Calculations on the reaction Rh(CH2CHCH2)3* + O* → Rh(CH2CHCH2)2* + CH2CHCH2O* on Rh(111) precovered with 5.7 CO per nm² (surface cell area 1.57 nm²) with harmonic transition-state theory on RPBE//rev-vdW-DF2 (remark: an adsorbed state may be short-lived; the barrier may be too low, as DFT didn't follow the whole path; DFT didn't follow the whole path) yield a log₁₀(k1/s⁻¹), forward step, per site with θ = 1 for each adsorbed reactant, T = 200 °C of -3.0, a log₁₀(k1/s⁻¹), forward step, per site with θ = 1 for each adsorbed reactant, T = 300 °C of -0.2 and a log₁₀(k1/s⁻¹), forward step, per site with θ = 1 for each adsorbed reactant, T = 400 °C of 1.8.
With harmonic transition-state theory on r2SCAN+rVV10//rev-vdW-DF2, we obtain for the reaction Al(N(CH3)2)3* → Al(N(CH3)2)2* + N(CH3)2* on Al-terminated θ-CuAl2(001) precovered with 3.8 N(CH3)2 per nm² (1.83 nm² cell) (remark: the same calculation in rev-vdW-DF2 missed its lab check on clean surfaces' barriers; the surface itself rearranges; the layer rearranges into a higher form than its reference, and a lower one may exist; may be too fast, as any rise to the separated fragments isn't counted) a log10 of the forward rate constant in s⁻¹ at 200 °C of 6.0, a log10 of the forward rate constant in s⁻¹ at 300 °C of 7.2, a log10 of the forward rate constant in s⁻¹ at 400 °C of 8.0 and a log10(reaction probability per collision from the gas) at 300 °C, site blocking by the layer ignored of -7.6.
Calculations on dissociation of adsorbed CH3C(CH2)NCHCHN into CH2C(CH2)NCHCHN* and H* on Al-terminated NiAl(100) with harmonic transition-state theory on optB88-vdW//rev-vdW-DF2 (remark: the same calculation in rev-vdW-DF2 missed its lab check on barriers) yield a log10 of the forward rate constant in s⁻¹ at 200 °C of 1.9, a log10 of the forward rate constant in s⁻¹ at 300 °C of 3.8, a log10 of the forward rate constant in s⁻¹ at 400 °C of 5.2 and a log10 of the site-normalized backward rate constant in s⁻¹ at unit coverages, 300 °C of -0.5.
Calculations on the reaction Ir(hfac)(CO)2* → Ir(hfac)(CO)* + CO* on Ir(111) precovered with 5.6 NH per nm² (1.61 nm² cell, hfac: hexafluoroacetylacetonate) with harmonic transition-state theory on rev-vdW-DF2 (remark: this method missed its lab check on clean surfaces' barriers; the layer rearranges into a lower form than its reference; the layer has a lower arrangement that the search missed; the barrier may be too high, as the path starts above the reactants' lowest state; counts from the reactant's rearranged layer; the top may be too high, as its layer is in a higher form than the reactant's; the search may have missed a lower arrangement of the layer; may be too fast, as any rise to the separated fragments isn't counted) yield a log10 of the forward rate constant in s⁻¹ at 200 °C of 4.6, a log10 of the forward rate constant in s⁻¹ at 300 °C of 6.1 and a log10 of the forward rate constant in s⁻¹ at 400 °C of 7.2.
With harmonic transition-state theory on optB88-vdW//rev-vdW-DF2, we obtain for dissociation of adsorbed SiF3CH3 into SiF2CH3* and F* on Si-terminated Mo5Si3(110) (remark: the same calculation in rev-vdW-DF2 missed its lab check on barriers) a log10 of the forward rate constant in s⁻¹ at 200 °C of 1.1, a log10 of the forward rate constant in s⁻¹ at 300 °C of 2.9, a log10 of the forward rate constant in s⁻¹ at 400 °C of 4.2, a log10 of the site-normalized backward rate constant in s⁻¹ at unit coverages, 300 °C of 2.7 and a reactive sticking coefficient at 300 °C (log10) of -9.3.
With harmonic transition-state theory on rev-vdW-DF2, we obtain for the reaction MoCp2Cl2* → MoCp2Cl* + Cl* on Mo(110) precovered with 14.3 Zn per nm² (surface cell area 1.75 nm²) (remark: this method missed its lab check on clean surfaces' barriers; may be too fast, as any rise to the separated fragments isn't counted) a log10 of the forward rate constant in s⁻¹ at 200 °C of 11.8, a log10 of the forward rate constant in s⁻¹ at 300 °C of 12.0, a log10 of the forward rate constant in s⁻¹ at 400 °C of 12.2 and a reactive sticking coefficient at 300 °C (log10) of 0.0.
Calculations on *Al(C2H5)2 + *RuCl2(CO)3 → *Al(C2H5)2Cl + *RuCl(CO)3 on the mixed Al/Ru-terminated RuAl(110) surface with harmonic transition-state theory on optB88-vdW//rev-vdW-DF2 (remark: the same calculation in rev-vdW-DF2 missed its lab check on barriers; a much lower path may exist; only an estimate, as no saddle converged) yield a log₁₀(k1/s⁻¹), forward step, per site with θ = 1 for each adsorbed reactant, T = 200 °C of 0.7, a log₁₀(k1/s⁻¹), forward step, per site with θ = 1 for each adsorbed reactant, T = 300 °C of 2.8, a log₁₀(k1/s⁻¹), forward step, per site with θ = 1 for each adsorbed reactant, T = 400 °C of 4.2 and a log10 of the site-normalized backward rate constant in s⁻¹ at unit coverages, 300 °C of -3.3.
Calculations on the reaction Al(Me-amd)(CH3)2* → Al(Me-amd)(CH3)* + CH3* on Al-terminated Ni2Al3(10-11) (Me-amd: N,N'-dimethylacetamidinate) with harmonic transition-state theory on optB88-vdW//rev-vdW-DF2 (remark: the same calculation in rev-vdW-DF2 missed its lab check on barriers) yield a log10 of the forward rate constant in s⁻¹ at 200 °C of 7.2, a log10 of the forward rate constant in s⁻¹ at 300 °C of 8.2, a log10 of the forward rate constant in s⁻¹ at 400 °C of 8.9, a log10 of the site-normalized backward rate constant in s⁻¹ at unit coverages, 300 °C of 1.4 and a reactive sticking coefficient at 300 °C (log10) of 0.0.
With harmonic transition-state theory on r2SCAN+rVV10//rev-vdW-DF2, we obtain for the Si3H8* → SiH3SiH2* + SiH3* step on Si-terminated Mo3Si(110) already holding 3.0 CO* per nm² (surface cell area 1.35 nm²) (remark: the same calculation in rev-vdW-DF2 missed its lab check on clean surfaces' barriers; it may split as it lands) a log10 of the forward rate constant in s⁻¹ at 200 °C of 7.9, a log10 of the forward rate constant in s⁻¹ at 300 °C of 8.8 and a log10 of the forward rate constant in s⁻¹ at 400 °C of 9.4.
Calculations on N2H4(ads) → NH2NH(ads) + H(ads) on Ru(0001) with 1.3 nm⁻² of preadsorbed hexafluoroacetylacetonate (1.59 nm² cell, hfac: hexafluoroacetylacetonate) with harmonic transition-state theory on optB88-vdW//rev-vdW-DF2 (remark: the same calculation in rev-vdW-DF2 missed its lab check on clean surfaces' barriers) yield a log10 of the forward rate constant in s⁻¹ at 200 °C of 3.0, a log10 of the forward rate constant in s⁻¹ at 300 °C of 4.8, a log10 of the forward rate constant in s⁻¹ at 400 °C of 6.2 and a log10 of the site-normalized backward rate constant in s⁻¹ at unit coverages, 300 °C of 0.6.
Calculations on the reaction SiH3N(CH3)2* → SiH2N(CH3)2* + H* on Si-terminated tetragonal MoSi2(112) precovered with 3.6 (Cp) per nm² (surface cell area 1.65 nm²) with harmonic transition-state theory on rev-vdW-DF2 (remark: this method missed its lab check on clean surfaces' barriers; the layer rearranges into a higher form than its reference, and a lower one may exist; the search may have missed a lower arrangement of the layer; may be too fast, as any rise to the separated fragments isn't counted) yield a log10 of the forward rate constant in s⁻¹ at 200 °C of -1.6, a log10 of the forward rate constant in s⁻¹ at 300 °C of 0.4, a log10 of the forward rate constant in s⁻¹ at 400 °C of 1.9 and a log10(reaction probability per collision from the gas) at 300 °C, site blocking by the layer ignored of -13.0.
With harmonic transition-state theory on rev-vdW-DF2, we obtain for the reaction AlHCl2* → AlCl2* + H* on Al-terminated D023-ZrAl3(110) (remark: this method missed its lab check on barriers) a log10 of the forward rate constant in s⁻¹ at 200 °C of 10.7, a log10 of the forward rate constant in s⁻¹ at 300 °C of 11.2, a log10 of the forward rate constant in s⁻¹ at 400 °C of 11.6, a log10 of the site-normalized backward rate constant in s⁻¹ at unit coverages, 300 °C of 11.8 and a reactive sticking coefficient at 300 °C (log10) of 0.0.
Calculations on CH2CH* → CH2* + CH* on the Al/Cu-terminated η2-CuAl(001) surface, indexed with b < c < a with harmonic transition-state theory on rev-vdW-DF2 (remark: this method missed its lab check on barriers) yield a log10 of the forward rate constant in s⁻¹ at 200 °C of -4.4, a log10 of the forward rate constant in s⁻¹ at 300 °C of -1.3, a log10 of the forward rate constant in s⁻¹ at 400 °C of 0.9 and a log10 of the site-normalized backward rate constant in s⁻¹ at unit coverages, 300 °C of -1.8.
Calculations on TiBr4* dissociation to TiBr3* + Br* over H-precovered (17.6 nm⁻²), Si-terminated C54-TiSi2(111) (surface cell area 1.36 nm²) with harmonic transition-state theory on RPBE//rev-vdW-DF2 (remark: the surface itself rearranges; an adsorbed state may be short-lived; the layer has a lower arrangement that the search missed; the search may have missed a lower arrangement of the layer; may include a further rebuilding of the surface; may be too fast, as any rise to the separated fragments isn't counted; the reactant is unbound in this method, so this means little) yield a log10 of the forward rate constant in s⁻¹ at 200 °C of 1.0, a log10 of the forward rate constant in s⁻¹ at 300 °C of 3.0 and a log10 of the forward rate constant in s⁻¹ at 400 °C of 4.4.
Calculations on the reaction Hf(NH2)Cp2Cl2* → HfCp2(NH)Cl2* + H* on Hf/N-terminated HfN(100) with harmonic transition-state theory on r2SCAN+rVV10//rev-vdW-DF2 (remark: the same calculation in rev-vdW-DF2 missed its lab check on barriers; an adsorbate's ring lies on the surface, and has nearly left its metal) yield a log10 of the forward rate constant in s⁻¹ at 200 °C of 4.2, a log10 of the forward rate constant in s⁻¹ at 300 °C of 5.7 and a log10 of the forward rate constant in s⁻¹ at 400 °C of 6.7.
With harmonic transition-state theory on rev-vdW-DF2, we obtain for the reaction Si3H8* → SiH3SiH2* + SiH3* on Co/Si-terminated CoSi(100) precovered with 8.5 Cl per nm² (1.17 nm² cell) (remark: this method missed its lab check on clean surfaces' barriers; the surface itself rearranges; it may split as it lands; no saddle, and the path may rise further) a log10 of the forward rate constant in s⁻¹ at 200 °C of -14.8, a log10 of the forward rate constant in s⁻¹ at 300 °C of -9.8 and a log10 of the forward rate constant in s⁻¹ at 400 °C of -6.2.